DFT results

substitutional Mn at a site 2.5 Å below the Mo(111) surface by rev-vdW-DF2 (remark: this method missed its lab check on pure metals; its moment differs between functionals, so its structure may too) → energy change on replacing one Mo with Mn (free-atom Mn and solid Mo references) -3.51 eV, segregation energy relative to the equivalent site 5.2 Å below the surface (negative if this site is favored) -0.22 eV